Compound, Symmetry, Theory, First-step weight loss due to O2 release [%]
ScSnO2 (scandium tin oxide), #166, r2SCAN, 4.1
MgIrO4 (magnesium iridium oxide), #13, r2SCAN, 2.9
FeUO4 (iron uranium oxide), #29, r2SCAN+U, 2.2
LiNiSnO4, Imma, r2SCAN+U, 3.2